Computed values

clean (110) surface of tungsten, surface W atom (bonded to 10 W, and to Sn of the adsorbate; level with the adsorbate-free surface's top heavy atom) beside reacted Sn(NMe2)4 (split into C4H12N2Sn (on W) and 2 × C2H6N (on W)), coverage 0.88 per nm²
functional: r²SCAN+rVV10
remark: other products may be lower
smallest bond length d(W–W): 2.69 Å
largest bonded W–W distance: 3.28 Å
bond length between surface W and adsorbate Sn: 2.67 Å